First-principles data

Calculations on the (100) surface of SmCoGa5 (P4/mmm) (ending in 3 Ga over SmCoGa2) with r2SCAN yield a work function of 4.6 eV.